Simulation summary

Within PBE0@PBE, Ba2PbP2 [Cmc21] (on the lattice of Ba2PbAs2) is found to have a computed min. direct gap of 1.574 eV.
TiSi2O6 [C222] (-2% biaxial strain in the (001) plane) was studied in rigid-ion Morse (force field), where its energy difference ΔE with respect to the unstrained lattice equals 4.675 meV per atom and its ⟨σ∥⟩ (tension positive) equals -2.430 GPa.
Ti4Co7Si6 [Im-3m] (on the lattice of Ti4Co7Ge6) was studied in GGA-PBEsol, where its density of electronic states g(E) within roughly 0.4 eV on either side of the Fermi level equals 0.504 states/eV per atom.
chromium(III) fluoride [R-3c] was studied in GGA-PBE (remark: doubtful), where its computed band-gap energy equals 1.1 eV.